DFT results

Compound	Case	Method	Remark	Vibrational zero-point energy of the vapour relative to the solid [kJ mol⁻¹]
sublimation Al2(C11H23NO3)2(Me)2(s) → Al2(C11H23NO3)2(Me)2(g) (C11H23NO3 has SMILES COCCN(CC(C)(C)[O-])CC(C)(C)[O-])	molecular crystal, space group P-1, 1 formula unit per primitive cell	rev-vdW-DF2	this method missed its lab check on differences between like compounds	-7.7
solid Ti(C15H39N4Si3)(NHtBu) (C15H39N4Si3 has SMILES C[Si](C)(C)[N-]CCN(CC[N-][Si](C)(C)C)CC[N-][Si](C)(C)C)	molecular crystal, space group Cc, 2 formula units per primitive cell, hypothetical packing copied from the Zr analogue, an ordered model of a disordered crystal	rev-vdW-DF2	this method missed its lab check on differences between like compounds	-1.1
reaction 2 CdBr2(s) = Cd2Br4(g)	layered structure, space group P63mc, 2 formula units per primitive cell	rev-vdW-DF2	this method missed its lab check on differences between like compounds	-2.1
solid Mn(C5H4I)(CO)3 (C5H4I has SMILES Ic1cc[cH-]c1)	molecular crystal, space group P212121, 4 formula units per primitive cell	rev-vdW-DF2	this method missed its lab check on differences between like compounds	-2.5